Computed values

diamond-cubic Ge (space group Fd-3m), P on Ge's site next to a vacancy of Ge, at the measured lattice, charge -2, spin 1/2, about Cs symmetry, nucleus: Ge with 4 Ge at 2.45 to 2.46 Å, 4.29 Å from the atom with the most spin, mean of 2 alike / DD-PBE0 on HSE06 geometries (remark: probably depends on the cell's size; sensitive to the k-mesh; the isotropic part lacks core polarization) / isotropic ⁷³Ge hyperfine coupling a -4.25 MHz / axial ⁷³Ge hyperfine coupling b (A∥ = a + 2b) -1.20 MHz
AlN(10-10) surface with each top-layer Al capped by one NH2 and each top-layer N by one H, band of the scissor of NH2 bonded to Hf (2 modes per cell) at the reacting site after the step N-H* + N-Hf(NH2)3* → (N)2Hf(NH2)2* + NH3 (earlier: HfCl4 binds at N-H and loses Cl as HCl, then NH3 replaces the grafted group's Cl with NH2, releasing HCl (three times)), A_cell = 0.9 nm² / DFT (PBEsol) (remark: not checked against measurements; the product may have lower forms) / infrared intensity (per cell, field normal to the surface) 33 km/mol
clean TiN(100), surface Ti atom (bonded to 5 N, and to O of the adsorbate; 0.1 Å below the adsorbate-free surface's top heavy atom; one of 4 alike) beside the adsorbed product of the step W(CO)6 → W(CO)5* + CO*, surface concentration Γ = 0.86 nm⁻² / r2SCAN on r2SCAN+rVV10 geometries (remark: the program warned about the relaxation's electronic state; the product may have lower forms) / Bader charge of Ti (ground state) 1.90 e / Bader charge of Ti (with the core hole, counting its charge) 1.52 e
amorphous In-Zn-O with In:Zn = 2:1, In atom (bonded to 5 O; 3.28 Å from the defect) at interstitial H (charge +1; as a hydroxyl; nearest metals Zn at 2.4 Å, In at 2.5 Å, Zn at 2.5 Å, In at 2.9 Å and Zn at 3.1 Å) / r2SCAN meta-GGA (remark: such values missed their lab check, which had only other elements; a learned potential made the glass) / quadrupole coupling C_Q of ¹¹⁵In 150 MHz / field-gradient asymmetry η 0.66
α-Al2O3 (space group R-3c), interstitial C, charge -2 / PBEsol (partly with r2SCAN force constants) + T-matrix (remark: not checked against measurements; the defect's scattering is probably a little low; a charged defect's resonance can depend on the cell's size) / lowest resonant phonon-scattering frequency (sharp or broad, from the scattering phase shifts) 3.6 THz
amorphous Ga2O3, O atom (bonded to 3 Ga at 1.84 to 1.89 Å) (the 3rd highest in coupling of 4 such), defect-free, melt-quenched sample 5 / LAK on r2SCAN geometries (remark: such values missed their lab check; a learned potential made the glass) / quadrupole coupling C_Q of ¹⁷O 5.50 MHz
the gas-phase dissociative electron attachment e⁻ + Al(OH)(Me-amd)2 → Al(OH)(Me-amd) + Me-amd⁻, Me-amd: N,N'-dimethylacetamidinato / r2SCAN-D4//ωB97X-D3(BJ) (remark: not checked against measurements) / thermochemical threshold energy at 0 K 2.89 eV
CoCp(CO)2 adsorbed on bare InP(110), intact molecule, surface coverage 0.68 nm^-2 / RPBE-D3//r2SCAN+rVV10 (remark: the same calculation in r2SCAN+rVV10 missed its lab check) / adsorption energy (negative if bound) -0.77 eV